First-principles data

| crystal | symmetry | case | theory | atomic volume [Å³ per atom] |
|---|---|---|---|---|
| CuAuAgIn | I-4m2 | - | HSE06 | 17 |
| ScAl3N4 | R3m | - | r2SCAN+D3(BJ)-ATM | 11 |
| La3Ga2 | I4/mmm | - | PBEsol | 27 |
| In4N2AsSb | Pmm2 | - | HSE06 | 22 |
| In3BP4 | P-4m2 | - | MS0 | 22 |
| Rh5Zn | P4/mmm | +2.4% biaxial strain in the (001) plane | mBEEF | 14 |
| Fe2Pd3Zn | P4/mmm | - | r2SCAN+rVV10 | 14 |
| NiAg5 | Cmmm | +1.5% biaxial strain in the (001) plane | PBEsol | 16 |
| NbCd2Ag | P4/mmm | - | WC | 18 |
| In3GaSe3S | Cm | at 4 GPa | r2SCAN+D3(BJ) | 25 |
| SrLuAuS3 | Cmcm | - | HSE06 | 22 |
| InSnS3 | P-31m | - | r2SCAN+D3(BJ) | 25 |
| TaS2H | R3m | - | SCAN+rVV10 | 15 |
| Lu3CuO6 | P-1 | +1% uniaxial strain along [100] | r2SCAN+D4 | 12 |
| Cd2HgS2Te | Imm2 | - | HSE06 | 29 |
| Hg2SSe | P3m1 | - | vdW-DF2 | 32 |